Computed values

formula  case  functional  remark  result
bare amorphous InGaZnO4  O atom (bonded to 2 H, and to Zn of the surface; donating an H bond to O) of intact adsorbed H2O, coverage 0.86 per nm²  PBEsol ΔSCF on r2SCAN+rVV10 geometries  its lab check passed, but had no case like this; one small patch, and a learned potential made the glass; at best metastable, as a reacted form is lower  O 1s core-level binding energy (CLBE, from the surface's pre-adsorption vacuum level, aligned to one measured peak) 539.46 eV; EB(O 1s) − EB(substrate O 1s) 3.37 eV
slab model of the orthorhombic Pca21 HfO₂ (011) surface (free-standing, 8 cation layers)  bulk P along [001], NH-substituted surfaces (1 O replaced per 37 Å² on each)  r2SCAN+rVV10  not checked against measurements; includes the effect of the field from its faces' net charge; it may have no barrier to the lower form; only metastable  excess normal force per unit width per face along the 5.22 Å cell edge (positive in tension) -2.18 N/m; excess stress per surface transverse to the 5.22 Å cell edge (positive values tensile) 2.66 N/m; absolute excess shear stress per surface along the 5.22 Å lattice vector 2.36 N/m
reaction Mo(C6H6)2* → Mo(cyclo[CCHCHCHCHCH])(C6H6)* + H* on Mo(110) precovered with 9.1 NH per nm²  supercell area of 1.75 nm²  r2SCAN+rVV10//rev-vdW-DF2  the same calculation in rev-vdW-DF2 missed its lab check on clean surfaces' barriers; the barrier may be too high, as the path starts above the reactants' lowest state; the layer rearranges into a higher form than its reference, and a lower one may exist  transition-state energy relative to that on the clean surface, both referenced to the gas phase 0.88 eV
bare Ru(0001) surface  methoxo(methyl)bis(methylcyclopentadienyl)hafnium adsorbed on a full inhibitor layer of pyridine (bound by pyridine → pyridine*; 2.5 per nm²), surface cell area 1.57 nm², p = 10 Pa  transition-state theory on optB88-vdW//r2SCAN+rVV10  not checked against measurements; with estimated vibrations  log10 of the fractional coverage of physisorbed or chemisorbed intact molecules in equilibrium with the gas at 250 °C, not counting reactions -5.7